When GaIr2SiSr2 [P4mm] is calculated with DFT-r2SCAN, the electric field gradient (EFG) Vzz at iridium nuclei is 14.3 ×10²¹ V/m², the ηQ(Ir) is 0.44, the Ir quadrupolar coupling constant CQ (absolute value) is 281 MHz and the highest Ir NQR frequency is 145 MHz.
When IrTiY [P4/nmm] is calculated with DFT-r2SCAN, the electric field gradient (EFG) Vzz at iridium nuclei is 4.45 ×10²¹ V/m², the ηQ(Ir) is 0.00, the Ir quadrupolar coupling constant CQ (absolute value) is 87.9 MHz and the highest Ir NQR frequency is 43.9 MHz.
We ran DFT-r2SCAN on HgNd2O4 [C2/m] and found that its electric field gradient (EFG) Vzz at mercury nuclei is -68.5 ×10²¹ V/m², its ηQ(Hg) is 0.10, its Hg quadrupolar coupling constant CQ (absolute value) is 641 MHz and its highest Hg NQR frequency is 321 MHz.
We ran r²SCAN+rVV10 on Ca2PtSb [P2_1/m] and found that its electric field gradient (EFG) Vzz at platinum nuclei is 32.0 ×10²¹ V/m² and its ηQ(Pt) is 0.61.
When HgO6PtSr3 [R-3c] is calculated with DFT-r2SCAN, the electric field gradient (EFG) Vzz at mercury nuclei is -20.3 ×10²¹ V/m² and the ηQ(Hg) is 0.00.
When Pt2TiAl [Pmmn] is calculated with DFT-r2SCAN, the electric field gradient (EFG) Vzz at platinum nuclei is 2.01 ×10²¹ V/m² and the ηQ(Pt) is 0.45.
We ran DFT-r2SCAN on AuMoTi2 [P4/mmm] and found that its electric field gradient (EFG) Vzz at gold nuclei is -27.6 ×10²¹ V/m², its ηQ(Au) is 0.00, its Au quadrupolar coupling constant CQ (absolute value) is 365 MHz and its highest Au NQR frequency is 183 MHz.
We ran DFT-r2SCAN on BaMg2PtAl [P4/mmm] and found that its electric field gradient (EFG) Vzz at barium nuclei is 0.13 ×10²¹ V/m², its Ba quadrupolar coupling constant CQ (absolute value) is 0.755 MHz and its highest Ba NQR frequency is 0.378 MHz.
We ran DFT-r2SCAN on B2PdPt6Sr3 [R-3m] and found that its electric field gradient (EFG) Vzz at platinum nuclei is -20.3 ×10²¹ V/m² and its ηQ(Pt) is 0.61.
We ran DFT-r2SCAN on Hg2Na3O6Rh [C2/m] and found that its electric field gradient (EFG) Vzz at mercury nuclei is 22.4 ×10²¹ V/m², its ηQ(Hg) is 0.52, its Hg quadrupolar coupling constant CQ (absolute value) is 210 MHz and its highest Hg NQR frequency is 110 MHz.
We ran DFT-r2SCAN on BaIrPdIn2 [P4/nmm] and found that its electric field gradient (EFG) Vzz at iridium nuclei is -10.0 ×10²¹ V/m² and its ηQ(Ir) is 0.00.
We ran DFT-r2SCAN on IrRh2RuSe8 [P2/m] and found that its electric field gradient (EFG) Vzz at iridium nuclei is -10.9 ×10²¹ V/m², its ηQ(Ir) is 0.34, its Ir quadrupolar coupling constant CQ (absolute value) is 214 MHz and its highest Ir NQR frequency is 109 MHz.